DFT results

Compound  Method  Result
H-Si-S-Si(O)-CH<sub>3</sub> dimer structure at an applied strain of +1%  Quantum ESPRESSO (PBE, equivalent core)  shift of the oxygen 1s core level -1.18 eV; Si 2p XPS shift of the left-hand atom 0.65 eV; Si(2p) core-electron binding energy shift at the right atom 1.28 eV
O-bridged dimer H<sub>2</sub>N–Si–O–Si(O)–OCH<sub>3</sub> (strain ε = +2%)  r2SCAN ΔSCF with a full core hole  shift of the oxygen 1s core level 0.28 eV; Si 2p XPS shift of the left-hand atom 1.33 eV; Si(2p) core-electron binding energy shift at the right atom 2.08 eV
dimer reconstruction with H<sub>3</sub>CO–Si–CH<sub>2</sub>–Si(O)(O)–OH units  r2SCAN ΔSCF with a full core hole  shift of the oxygen 1s core level 0.39 eV; Si 2p XPS shift of the left-hand atom 1.35 eV; Si(2p) core-electron binding energy shift at the right atom 2.47 eV
−1%-strained NC–Si–NH–Si(NH)(O)–F dimer structure  Quantum ESPRESSO (PBE, equivalent core)  shift of the oxygen 1s core level -0.62 eV; Si(2p) core-electron binding energy shift at the right atom 3.36 eV
HS–Si–O–Si(NH)–NH2 dimers  Quantum ESPRESSO (PBE, equivalent core)  shift of the oxygen 1s core level -0.43 eV; Si 2p XPS shift of the left-hand atom 1.56 eV
surface with F-Si-O-Si-Br dimer units at a strain of −1%  r2SCAN ΔSCF with a full core hole  shift of the oxygen 1s core level -0.83 eV; Si 2p XPS shift of the left-hand atom 1.65 eV
HO–Si–NH–Si(NH)–OCH3 dimers at −2% strain  VASP (PBE, half hole)  shift of the oxygen 1s core level -0.15 eV; Si(2p) core-electron binding energy shift at the right atom 1.81 eV
HO–Si–Si(O)–Cl dimers at +0.5% strain  VASP (PBE, initial state)  shift of the oxygen 1s core level -0.33 eV; Si(2p) core-electron binding energy shift at the right atom 0.74 eV